Calculated properties

Ga2O3 in the amorphous state, H atom (of a hydroxyl; nearest O at 1.003 and 1.59 Å; its O has Ga at 1.84 Å (which has 4 O), Ga at 2.10 Å (5 O)) at interstitial H (charge -1; as a hydroxyl; nearest metals Ga at 2.5 Å, Ga at 2.5 Å, Ga at 2.8 Å, Ga at 3.0 Å and Ga at 3.0 Å) by r2SCAN (remark: such values missed their lab check, which had only other elements; a learned potential made the glass; metals trap two of the electrons, and in HSE06 such forms are almost never as stable as charge +1; includes a lasting rearrangement of the glass) -> quadrupole coupling C_Q of ²H 0.187 MHz, field-gradient asymmetry η 0.10
InGaZnO4 in the amorphous state, H atom (neighbours Zn at 1.71 Å (which has 4 O), Ga at 1.80 Å (4 O); nearest O at 2.43 and 2.44 Å) at interstitial H (charge -1; as H on metal; nearest metals Zn at 1.7 Å, Ga at 1.8 Å, Zn at 2.7 Å, Ga at 2.9 Å and Zn at 3.0 Å) by HSE06 on r²SCAN geometries (remark: such values missed their lab check, which had only other elements; a learned potential made the glass; usually not the lowest form at this charge; the sign means little, as η is near 1) -> quadrupole coupling C_Q of ²H 0.039 MHz, field-gradient asymmetry η 0.89
amorphous phase of In-Ga-Zn-O with 4:2:3 cation stoichiometry, H atom (of a hydroxyl; nearest O at 0.993 and 1.68 Å; its O has Zn at 2.02 Å (which has 4 O), Zn at 2.05 Å (4 O), In at 2.30 Å (6 O)) at interstitial H (charge +1; as a hydroxyl; nearest metals Zn at 2.3 Å, Zn at 2.4 Å, In at 2.7 Å, In at 2.8 Å and Ga at 2.9 Å) by r2SCAN (remark: such values missed their lab check, which had only other elements; a learned potential made the glass; the structure isn't a minimum in HSE06; includes a lasting rearrangement of the glass) -> quadrupole coupling C_Q of ²H 0.209 MHz, field-gradient asymmetry η 0.05
amorphous phase of In-Ga-Zn-O with 2:1:2 cation stoichiometry, H atom (of a hydroxyl; nearest O at 0.997 and 1.70 Å; its O has Ga at 1.91 Å (which has 4 O), Zn at 2.08 Å (5 O), In at 2.57 Å (6 O)) at interstitial H (charge +1; as a hydroxyl; nearest metals Ga at 2.3 Å, Ga at 2.5 Å, Zn at 2.7 Å, Ga at 3.3 Å and In at 3.3 Å) by r2SCAN (remark: such values missed their lab check, which had only other elements; a learned potential made the glass; includes a lasting rearrangement of the glass) -> quadrupole coupling C_Q of ²H 0.204 MHz, field-gradient asymmetry η 0.05
amorphous phase of In-Ga-Zn-O with 1:1:2 cation stoichiometry, H atom (neighbours In at 1.72 Å (which has 4 O); nearest O at 2.52 and 2.66 Å) at an O vacancy holding one H (charge +1; as H on metal; the missing O was bonded to 2 In and 2 Zn; nearest metals In at 1.9 Å, Zn at 2.5 Å, In at 2.6 Å, Zn at 3.0 Å and Zn at 3.4 Å) by LAK on r²SCAN geometries (remark: such values missed their lab check, which had only other elements; a learned potential made the glass) -> quadrupole coupling C_Q of ²H 0.063 MHz, field-gradient asymmetry η 0.07
amorphous phase of In-Ga-Zn-O with 2:1:1 cation stoichiometry, H atom (neighbours Ga at 1.71 Å (which has 3 O), In at 1.95 Å (5 O); nearest O at 2.60 and 2.72 Å) at an O vacancy holding one H (charge -1; as H on metal; the missing O was bonded to 1 In and 2 Ga; nearest metals Ga at 1.9 Å, In at 2.0 Å, Ga at 2.7 Å, Zn at 3.1 Å and Zn at 3.3 Å) by r2SCAN (remark: such values missed their lab check, which had only other elements; a learned potential made the glass; it may ionize in a larger cell; metals trap two of the electrons, and in HSE06 such forms are almost never as stable as charge +1) -> quadrupole coupling C_Q of ²H 0.069 MHz, field-gradient asymmetry η 0.16
amorphous In-Ga-Zn oxide (In:Ga:Zn = 4:1:1), H atom (of a hydroxyl; nearest O at 1.012 and 1.62 Å; its O has Zn at 2.10 Å (which has 4 O), In at 2.17 Å (5 O), In at 2.27 Å (5 O)) at an O vacancy holding two H (charge +2; as one H on metal and a hydroxyl; the missing O was bonded to 3 In and 1 Zn; nearest metals Zn at 1.9 Å, In at 2.1 Å, In at 2.2 Å, In at 2.4 Å and In at 3.6 Å) by HSE06 on r²SCAN geometries (remark: such values missed their lab check, which had only other elements; a learned potential made the glass) -> quadrupole coupling C_Q of ²H 0.165 MHz, field-gradient asymmetry η 0.04
a-InGaO (In:Ga = 3:1), H atom (of a hydroxyl; nearest O at 0.994 and 1.68 Å; its O has Ga at 1.91 Å (which has 4 O), In at 2.22 Å (6 O), In at 2.27 Å (6 O)) at interstitial H (charge +1; as a hydroxyl; nearest metals Ga at 2.3 Å, In at 2.6 Å, In at 2.8 Å, In at 3.0 Å and In at 3.0 Å) by r2SCAN (remark: such values missed their lab check, which had only other elements; a learned potential made the glass) -> quadrupole coupling C_Q of ²H 0.211 MHz, field-gradient asymmetry η 0.07